crystal & system & functional & remark & transition level above valence band of Si0.25Ge0.75 (-3/-4) [eV] \\
\hline
silicon vacancy near the interface of SiO$_{2}$ with the (001) surface of relaxed Si$_{0.25}$Ge$_{0.75}$ & 2.4 Å from interface 1 on the Si$_{0.25}$Ge$_{0.75}$ side, at a site with 2 Ge and 2 Si nearest neighbours & r2SCAN & one site in one model; one charge is only metastable; the defect moves or rebonds away from this site; its rebonding leaves an atom further out short of a bond; not converged with the cell's size; the same calculation in HSE06 missed its lab check & 0.65 \\